Computed values

When K₂SeSO₈ [P1] is calculated with PBEsol, the G_VRH is 8.75 GPa, the Young's modulus E in the Hill approximation is 22.27 GPa, the highest Γ-point phonon frequency of the simulation cell is 1250 1/cm, the excess enthalpy over a mechanical mixture of P-1 KSO₄ and P-1 KSeO₄ is 2.098 meV atom⁻¹, the Poisson's ratio (Hill) is 0.272 and the speed of sound (longitudinal, polycrystalline) is 3.261 km/s.

We ran PET-OMat-S (machine-learned potential) on KNa2As [Fm-3m] and found that its G_VRH is 10.93 GPa, its Young's modulus E in the Hill approximation is 27.66 GPa, its C11 is 31.87 GPa, its C12 is 13.59 GPa, its C44 is 12.31 GPa and its Poisson's ratio (Hill) is 0.266.

We ran SevenNet-0+D3(BJ) (machine-learned potential) on LiAlSn₂O₆ [R3] and found that its G_VRH is 78.07 GPa, its Young's modulus E in the Hill approximation is 197.1 GPa, its C11 is 263.7 GPa, its C12 is 105.1 GPa, its C13 is 76.30 GPa and its C33 is 212.3 GPa.

We ran PET-OMAD-S (machine-learned potential) on ScLa2Y [P4/mmm] (remark: doubtful: it relaxed to a cell whose proportions differ from the given one's by over 8%) and found that its G_VRH is 9.83 GPa, its Young's modulus E in the Hill approximation is 26.84 GPa, its C11 is 53.20 GPa, its C12 is 25.85 GPa, its C13 is 23.93 GPa and its C33 is 45.22 GPa.

When NaLi2As [Fm-3m] is calculated with PET-OMat-S (machine-learned potential), the G_VRH is 24.05 GPa, the Young's modulus E in the Hill approximation is 58.19 GPa, the C11 is 58.71 GPa, the C12 is 20.78 GPa, the C44 is 28.18 GPa and the Poisson's ratio (Hill) is 0.210.

We ran PET-OMat-S (machine-learned potential) on HgBeZn2S4 [R3m] and found that its G_VRH is 28.57 GPa, its Young's modulus E in the Hill approximation is 74.91 GPa, its C11 is 100.5 GPa, its C12 is 42.63 GPa, its C13 is 43.01 GPa and its C33 is 142.9 GPa.

When Ti₂Nb₄CN₅ [P3m1] is calculated with PET-OMat-S (machine-learned potential), the G_VRH is 162.6 GPa, the Young's modulus E in the Hill approximation is 408.4 GPa, the C11 is 508.6 GPa, the C12 is 155.6 GPa, the C13 is 126.7 GPa and the C33 is 688.0 GPa.

When PdNiGeSi [Pmc2₁] is calculated with SevenNet-0 (machine-learned potential) (remark: doubtful: it relaxed to a cell whose proportions differ from the given one's by over 8%), the G_VRH is 30.64 GPa, the Young's modulus E in the Hill approximation is 85.69 GPa, the Poisson's ratio (Hill) is 0.398, the speed of sound (longitudinal, polycrystalline) is 4.845 km/s, the aggregate shear-wave velocity VS is 1.992 km/s and the θD^el is 276.6 K.